the RPA on the spins' coupling (on r2SCAN+U's orbitals) run on MnSnF4 (Cmc21) finished: RPA energy difference ΔE = E(AFM) − E(FM) = -12 meV per magnetic atom
r2SCAN+U run on Cu5V2O10 (P21/c, No. 14) finished: bulk modulus K = 58 GPa
r2SCAN meta-GGA run on Sc3Ni8Ag (R3m) finished: ρ_calc = 7.49 g/cc, energy above the convex hull of competing phases = -7 meV per atom, cohesive energy (E_coh) = 4.74 eV per atom, electronic density of states at the Fermi level N(EF) = 0.72 per eV per atom
the RPA on formation and cohesion (on r2SCAN's orbitals) run on BaTi2O5 (Pnma, No. 62) finished: RPA atomization energy per atom = 6.22 eV per atom
HSE06 hybrid DFT run on MgSn2O5 (Cmcm) finished: modulus of elasticity (HSE06) = 179 GPa, shear modulus of elasticity = 69 GPa, bulk modulus = 156 GPa, T_Debye = 501.5 K
r2SCAN meta-GGA run on Fe3Al(311) slab (Fm-3m, No. 225) finished: work function = 3.96 eV
r2SCAN meta-GGA run on NaMgRhH6 (P-31c, No. 163) finished: ρ_calc = 2.75 g/cc, cohesive energy (E_coh) = 2.82 eV per atom
r2SCAN meta-GGA run on LiCaFeN2 (P21/c, No. 14) finished: V/N = 11.5 Å3/atom